Calculated properties

Task: estimate the RPBE on rescaled r²SCAN geometries result for P diffusing interstitially in iridium dioxide (IrO₂) (P4₂/mnm) (remark: not checked against measurements; reaching this path from the most stable site may cost more).
Answer: activation barrier for 3D migration neglecting zero-point vibrational energy 2.79 eV and E_m for 3D diffusion (incl. r2SCAN ZPE) 2.75 eV